Calculated properties

| Formula | Case | Method | Remark | E − E_bulk(rutile, P42/mnm) [meV per cation] | Relative energy of the corresponding bulk phase (bulk rutile, P42/mnm, taken as zero) [meV per cation] |
|---|---|---|---|---|---|
| a free-standing (001) film of 4 cation layers cut from anatase (I41/amd) TiO2 | bare | r²SCAN on r²SCAN+rVV10 geometries | not checked against measurements; these methods wrongly put other TiO2 phases below rutile | 481.2 | -42.5 |